DFT results

Compound	Space group	Case	Theory	Average volume per atom [Å³/atom]
Ba2Ga3Al4Ge	P-4m2	biaxially strained by +1.5% in the (001) plane	HSE03	23.3